## monoclinic TaPt₅ in No. 12, (010) slab, 7.8 Å film
r2SCAN+SOC results
workfunction: 5.21 eV

## orthorhombic Ti₄FeNi in No. 65, (100) slab, 8.4 Å film
PBEsol results
γ_surf: 2.10 J/m²

## monoclinic Sr₂PtZn in No. 11, (100) slab, 5.8 Å film
r²SCAN results
density of states within about 0.2 eV of the Fermi energy: 0.534 states/eV per atom

## monoclinic ordered Ta₀.₅Nb₀.₅As₁.₂₅P₀.₇₅ in No. 8, neutral phosphorus vacancy (next to 3 As, 3 Nb and 2 Ta), 36-atom cell, from the pure elements
PET-MAD-S 1.6 (machine-learned potential) results
energy of formation: 2.55 eV